Ag3Sn (Pmmn, No. 59), D0a structure, axes b < c < a, in tension along [100], other stresses relaxed by r2SCAN => d_min(Ag–Ag) at peak stress (neighbor pairs of the unstrained lattice) 2.93 Å, maximum Ag-Ag distance at maximum stress among pairs that are neighbors at zero strain 3.30 Å, smallest silver–tin separation at maximum stress between atoms that were neighbours at zero strain 2.93 Å, largest separation of initially neighbouring silver and tin atoms at the highest stress reached 3.30 Å